Computed values

* Nb₈Ga [Fmmm]: r2SCAN nearest neighbours (Nb–Nb) 2.79 Å, nearest neighbours (Nb–Ga) 2.84 Å
* Ti₄C₃Sb [P6₃/mmc]: r2SCAN nearest neighbours (Ti–C) 2.10 Å, nearest neighbours (Ti–Sb) 2.89 Å
* LaNiRuB2 [I-4m2]: r2SCAN nearest neighbours (Ni–B) 2.07 Å, nearest neighbours (Ru–B) 2.07 Å, nearest neighbours (La–B) 3.13 Å
* CeBiBr6 [C2/m]: r2SCAN+rVV10 nearest neighbours (Bi–Br) 2.85 Å, nearest neighbours (Ce–Br) 2.89 Å
* SrLa₂GeN [P4/mmm]: r2SCAN+rVV10 nearest neighbours (La–N) 2.50 Å, nearest neighbours (Sr–N) 2.55 Å, nearest neighbours (Sr–Ge) 3.54 Å
* Li₃FeO₄ [P2/c]: r2SCAN+U nearest neighbours (Fe–O) 1.78 Å, nearest neighbours (Li–O) 1.98 Å
* KPu(PO4)2 [C2/m]: r2SCAN+U nearest neighbours (P–O) 1.48 Å, nearest neighbours (Pu–O) 2.12 Å, nearest neighbours (K–O) 2.80 Å
* TlInGa₂I₄ [P2/m]: r2SCAN+rVV10 nearest neighbours (Ga–I) 3.26 Å, nearest neighbours (In–I) 3.43 Å, nearest neighbours (Tl–I) 3.45 Å
* K₂Cu₂MgSe₄ [C2/m]: r2SCAN nearest neighbours (Cu–Se) 2.40 Å, nearest neighbours (Mg–Se) 2.69 Å, nearest neighbours (K–Se) 3.33 Å
* K₃Na(SO₃)₂ [P3̄m1]: r2SCAN nearest neighbours (S–O) 1.53 Å, nearest neighbours (Na–O) 2.39 Å, nearest neighbours (K–O) 2.74 Å
* C₂₂H₁₆Cl₄CuS₁₈ [P1̄]: r2SCAN+rVV10 nearest neighbours (C–H) 1.08 Å, nearest neighbours (C–C) 1.34 Å, nearest neighbours (C–S) 1.66 Å, nearest neighbours (Cu–Cl) 2.27 Å
* K₃BiO₃ [I4̄3m]: r2SCAN nearest neighbours (Bi–O) 2.08 Å, nearest neighbours (K–O) 2.68 Å